r²SCAN ΔSCF on r²SCAN+rVV10 geometries gives a surface Hf atom (bonded to 5 O, and to Cl of the adsorbate; 0.8 Å below the adsorbate-free surface's top heavy atom; one of 2 alike) beside intact adsorbed TiCl4 on clean (001) face of HfO₂ in the monoclinic phase (at a coverage of 0.95/nm²) (remark: its lab check passed, but had no case like this; the surface is metastable, as it has a lower form; at best metastable, as a reacted form is lower; less sure for a transition metal in a compound) a Hf 4f7/2 CLS relative to the substrate component of -0.05 eV, a Hf 4f7/2 initial-state shift vs. the substrate line of -0.14 eV and a screening component of the substrate-referenced hafnium 4f7/2 binding-energy shift of 0.09 eV.